First-principles data

tetragonal CaMnPb2 [#119] (+1% biaxial strain in the (001) plane) was studied in PBE, where its relative change in the (001) interplanar spacing equals -1.427 %.
Within PBE, tetragonal PbZrO3 [#99] (-0.75% biaxial strain in the (001) plane) is found to have a relative change in the (001) interplanar spacing of 1.048 %.
tetragonal Fe2CoNi [#123] (-1.5% biaxial strain in the (001) plane) was studied in PBE, where its relative change in the (001) interplanar spacing equals 2.817 %.
Within r²SCAN, tetragonal Zr2TiMoN4 [#119] (+2% biaxial strain in the (001) plane) is found to have a relative change in the (001) interplanar spacing of -0.815 %.
HfZrO4 [P-4m2] (+2.4% biaxial strain in the (001) plane) was studied in LDA, where its relative change in the (001) interplanar spacing equals -0.948 %.
tetragonal YScPb [#139] (-2.25% biaxial strain in the (001) plane) was studied in PBE, where its relative change in the (001) interplanar spacing equals 1.068 %.
Within PBEsol, BaZn2Sn2 [P4/nmm] (+1% biaxial strain in the (001) plane) is found to have a relative change in the (001) interplanar spacing of -0.923 %.
Within PBE, LiCaMg2 [P4/mmm] (+2.4% biaxial strain in the (001) plane) is found to have a relative change in the (001) interplanar spacing of -1.655 %.
Within PBEsol, HfZrN2 [P4/mmm] (-1% biaxial strain in the (001) plane) is found to have a relative change in the (001) interplanar spacing of 0.416 %.
Within PBE, tetragonal Mn6InGaC2 [#123] (-1.5% biaxial strain in the (001) plane) is found to have a relative change in the (001) interplanar spacing of 0.849 %.
Within PBE, tetragonal NbN [#109] (-1.5% biaxial strain in the (001) plane) is found to have a relative change in the (001) interplanar spacing of 0.707 %.
tetragonal B2PN [#115] (-2.4% biaxial strain in the (001) plane) was studied in PBEsol, where its relative change in the (001) interplanar spacing equals 1.125 %.